The reaction N-H* + MoO2Cl2 → N-MoO2Cl* + HCl at a full inhibitor layer of aniline (bound by aniline + NH2* → C6H6N* + NH3; 3.8 per nm²), less one molecule per cell, on aminated monoclinic HfO2(001), with 3.8 bridging NH2 and 3.8 bridging OH per nm² (1.06 nm² cell) was studied in HSE06-D3(BJ)//r2SCAN+rVV10 (remark: not checked against measurements; the slab has a lower form), where its reaction energy before product desorption, relative to the separated reactants equals -1.18 eV and its ΔE_rxn (separated reactants → separated products) equals -0.55 eV.
The reaction N-H* + MoO2Cl2 → N-MoO2Cl* + HCl on Si(100)-(2×1) surface with one NH2 and one H per dimer and all NH2 groups aligned on one side of the row (1.18 nm² cell) was studied in HSE06-D3(BJ)//r2SCAN+rVV10 (remark: not checked against measurements; the adsorbed by-product has given its proton to another atom), where its reaction energy before product desorption, relative to the separated reactants equals -1.15 eV and its E_des of the gaseous product equals 0.93 eV.
The reaction Ru(tmm)(CO)3 → C7H5O3Ru* + H* (by C-H scission; Ru(tmm)(CO)3 = tricarbonyl(trimethylenemethane)ruthenium) at a full inhibitor layer of butanoic acid (bound by nPrCOOH → C4H7O2* + ½ H2; 6.3 per nm²), less one molecule per cell, on clean ruthenium (0001) surface (1.57 nm² cell) was studied in rev-vdW-DF2//r2SCAN+rVV10 (remark: not checked against measurements; the inhibitors move aside, over an unknown barrier), where its reaction energy before product desorption, relative to the separated reactants equals 1.13 eV.
The reaction O-H* + Hf(NMe2)4 → O-Hf(NMe2)3* + HNMe2 (Hf(NMe2)4 = tetrakis(dimethylamido)hafnium) at a full inhibitor layer of pyridine (bound by pyridine → C5H4N* + H*; 2.0 per nm²) on amorphous MoO3 with 4.1 OH per nm² (a model of molybdenum's native oxide) (1.46 nm² cell) was studied in rev-vdW-DF2//r2SCAN+rVV10 (remark: not checked against measurements; a structure isn't fully relaxed; its electronic state is in doubt; one patch of a glass that a learned potential made), where its reaction energy before product desorption, relative to the separated reactants equals -1.83 eV.
The reaction Ru(CO)3(chd·H)* + H2 → RuH(CO)3(chd·H)* + H* (with that H on an atom that held the fragment) on amorphous TiO2 with 4.1 OH per nm², carrying the product of O-H* + Ru(chd)(CO)3 → O-Ru(CO)3(chd·H)* (1.46 nm² cell) was studied in r2SCAN+rVV10 (remark: not checked against measurements; one patch of a glass that a learned potential made), where its reaction energy before product desorption, relative to the separated reactants equals 0.12 eV.
Within optB88-vdW//r2SCAN+rVV10, the reaction C2H2N3* + H2O → triazole + OH* at a full inhibitor layer of 1,2,4-triazole (bound by triazole + NH2* → C2H2N3* + NH3; 3.4 per nm²) on amorphous Si3N4 film surface with NH2 and NH site densities of 4.3 and 4.3 nm⁻², respectively (1.16 nm² cell) (remark: r2SCAN+rVV10 missed its lab check on layers' densities and losses; its edge-sharing tetrahedra may be unusually reactive; one patch of a glass that a learned potential made; the slab has a lower form) is found to have a reaction energy before product desorption, relative to the separated reactants of -1.30 eV, a ΔE_rxn (separated reactants → separated products) of -0.19 eV and an E_des of the gaseous product of 1.11 eV.
Within rev-vdW-DF2//r2SCAN+rVV10, the reaction Ru(EtCp)(NC4H4) → C11H12NRu* + H* (by C-H scission, on the surface's metal atoms; Ru(EtCp)(NC4H4) = (ethylcyclopentadienyl)(pyrrolyl)ruthenium) at a full inhibitor layer of acetic acid (bound by AcOH → C2H3O2* + ½ H2; 5.6 per nm²), less one molecule per cell, on bare TiN(100) (1.78 nm² cell) (remark: not checked against measurements; other bonds change too) is found to have a reaction energy before product desorption, relative to the separated reactants of 0.62 eV.
Within HSE06-D3(BJ)//r2SCAN+rVV10, the reaction Hf(MeCp)2Me(OMe) → Hf(MeCp)2(OMe)* + Me* (opening one of the surface's Si-O bonds; Hf(MeCp)2Me(OMe) = methoxo(methyl)bis(methylcyclopentadienyl)hafnium) on dried a-SiO2 with strained, exposed Si sites and 1.4 free OH/nm² (1.45 nm² cell) (remark: not checked against measurements; one patch of a glass that a learned potential made; the slab has a lower form) is found to have an adsorbed-product state energy with respect to the isolated reactants (with annealing of the surface) of -3.61 eV.
The reaction Ru(EtCp)2 → C14H17Ru* + H* (by C-H scission, on the surface's metal atoms; Ru(EtCp)2 = bis(ethylcyclopentadienyl)ruthenium) on bare tetragonal W2N(001), β-Mo2N-type (1.46 nm² cell) was studied in optB88-vdW//r2SCAN+rVV10 (remark: not checked against measurements; its electronic state is in doubt; the slab has a lower form), where its adsorbed-product state energy with respect to the isolated reactants (with annealing of the surface) equals -4.06 eV.
Within r2SCAN+rVV10, the reaction Hf(NMe2)4 → Hf(NMe2)3* + NMe2* (Hf(NMe2)4 = tetrakis(dimethylamido)hafnium) at a full inhibitor layer of aniline (bound by aniline → C6H6N* + ½ H2; 2.7 per nm²), less one molecule per cell, on clean tungsten (110) surface (1.48 nm² cell) (remark: not checked against measurements) is found to have a reaction energy before product desorption, relative to the separated reactants of -0.27 eV.
Within r2SCAN+rVV10, the reaction HfCl4 → HfCl4 (which only trades Cl with the surface, and is left with no bond to it) on half-monolayer Cl adsorbed in the fourfold hollows of Cu(100) (c(2×2) overlayer) (1.01 nm² cell) (remark: not checked against measurements; a product has no bond to the surface, and might desorb) is found to have a reaction energy before product desorption, relative to the separated reactants of -0.45 eV.
Within HSE06-D3(BJ)//r2SCAN+rVV10, the reaction Ge-H* + Si3H8 → Ge-SiH2(SiH3)* + SiH4 on dimerized (100) face of Si0.5Ge0.5 (2×1 reconstruction, every dimer atom singly H-terminated) (1.22 nm² cell) (remark: not checked against measurements; one random arrangement of the alloy) is found to have a reaction energy before product desorption, relative to the separated reactants of -0.90 eV, a ΔE_rxn (separated reactants → separated products) of -0.68 eV and an E_des of the gaseous product of 0.23 eV.
The reaction Ru(acac)3 → C15H20O6Ru* + H* (by C-H scission; Ru(acac)3 = tris(acetylacetonato)ruthenium) on clean C54-TiSi2(001) (1.57 nm² cell) was studied in RPBE//r2SCAN+rVV10 (remark: not checked against measurements; other bonds change too; the slab has a lower form), where its reaction energy before product desorption, relative to the separated reactants equals -1.80 eV.
Within rev-vdW-DF2//r2SCAN+rVV10, the reaction Si(OH)(OtBu)3 → Si(OH)(OtBu)2* + OtBu* (Si(OH)(OtBu)3 = tris(tert-butoxy)(hydroxy)silane) at a full inhibitor layer of (dimethylamino)trimethylsilane (bound by SiMe3(NMe2) → SiC5H14N* + ½ H2; 2.0 per nm²) on bare Mo(110) (1.54 nm² cell) (remark: not checked against measurements; a product has no bond to the surface, and might desorb; other bonds change too; the inhibitors move aside, over an unknown barrier) is found to have a reaction energy before product desorption, relative to the separated reactants of 2.13 eV.
The reaction O-H* + MoO2Cl2 → O-MoO2Cl* + HCl at a full inhibitor layer of octylphosphonic acid (bound by OctPO3H2 → OctPO3H2*; 4.5 per nm²) on amorphous Al2O3 with 7.2 OH per nm² (1.11 nm² cell) was studied in optB88-vdW//r2SCAN+rVV10 (remark: not checked against measurements; one patch of a glass that a learned potential made; the reference layer relaxed to a lower form; the slab has a lower form), where its ΔE_rxn (separated reactants → separated products) equals 2.20 eV.
Within HSE06-D3(BJ)//r2SCAN+rVV10, the reaction Mo(PhEt)* + H2 → MoH(PhEt·H)* on AlN(0001), with NH2 on three in four of the top Al atoms and NH3 on the rest, carrying the product of Mo(PhEt)2 → Mo(PhEt)* + PhEt (1.00 nm² cell) (remark: not checked against measurements; its electronic state is in doubt; the path runs on past a lower product; the polar slab has an unscreened field; the precursor's own reaction is doubtful; the reference surface relaxed to a lower form) is found to have a reaction energy before product desorption, relative to the separated reactants of 0.57 eV.